Calculated properties

monoclinic zirconium oxide (P2_1/c), Ge–Ga complex (Ge_Zr–Ga_Zr), charge 0, spin 1/2, about C1 symmetry, nucleus: Zr with 7 O at 2.04 to 2.37 Å, 4.83 Å from the atom with the most spin | PBEsol on HSE06 geometries (remark: a lower, rearranged state exists; the isotropic part is numerically unsure by about 3 MHz; the isotropic part lacks core polarization) | isotropic ⁹¹Zr hyperfine coupling a -1.59 MHz
ordered Hf0.5Zr0.5O2 (Pc), vacancy–W complex (V_O–W_Hf), polar orthorhombic phase, Hf and Zr in alternate (001) planes, charge 0, spin 1, on the O site with 2 Hf and 2 Zr at a mean 2.19 Å, about C1 symmetry, nucleus: Zr with 6 O at 2.07 to 2.21 Å, 3.33 Å from the atom with the most spin | PBEsol on HSE06 geometries (remark: hardly checked against measurements for such a metal; the isotropic part is numerically unsure by about 3 MHz; the isotropic part lacks core polarization) | isotropic ⁹¹Zr hyperfine coupling a 9.69 MHz